DFT results

| crystal | case | method | remark | Hirshfeld atomic charge q(Ru) in the product [e] |
|---|---|---|---|---|
| gas-phase reaction Ru(cymene) + C6H5OH → RuH(OC6H5)(cymene) | second reactant: a molecular model of a phenolic hydroxyl; surface modeled: an oxidised carbon mask, or a resist; cymene: p-cymene | ωB97X-D3(BJ) | the new group bends back onto the metal, which a surface may not allow | 0.33 |